Simulation summary

Compound	Case	Functional	Remark	Result
gaseous Ta(GeH2CH3)(CH3)2Cl2	-	ωB97X-D3(BJ)	-	μ 1.73 D
gaseous ZnH2	-	ωB97X-D3(BJ)	-	μ 0.00 D
gaseous SnH3(CH3)	-	ωB97X-D3(BJ)	-	μ 0.78 D
gaseous Cu((CH3)3CNH)(acac)	acac: acetylacetonate	ωB97X-D3(BJ)	-	μ 0.38 D
gaseous Ru(CH2CHCH2)(N(CH3)2)(cod)	cod: 1,5-cyclooctadiene	ωB97X-D3(BJ)	-	μ 1.39 D
gaseous Cr(C10H21O)3O (C10H21O has SMILES CC(C)(C)C(C)([O-])C(C)(C)C)	from the crystal with space group C2/c, 4 formula units per primitive cell	rev-vdW-DF2	-	μ 1.16 D; mean Cr-O bond length 1.727 angstrom
gaseous PdCp2	name: bis(cyclopentadienyl)palladium	ωB97M-V without VV10//ωB97X-D3(BJ)	a ground state's spin is unsure	dipole moment μ 0.00 D
gaseous WClI4	-	ωB97X-D3(BJ)	-	μ 0.92 D
gaseous Ru(CH2CHCH2)(cod)Cl	cod: 1,5-cyclooctadiene	ωB97X-D3(BJ)	-	μ 5.25 D
gaseous SiHI2NH2	-	ωB97X-D3(BJ)	-	μ 2.13 D
gaseous Y(NHMe)3	name: tris(methylamido)yttrium	ωB97M-V without VV10//ωB97X-D3(BJ)	-	dipole moment μ 0.57 D
gaseous InCl2(iPr-amd)	name: dichloro(N,N'-diisopropylacetamidinato)indium	ωB97M-V without VV10//ωB97X-D3(BJ)	-	dipole moment μ 6.59 D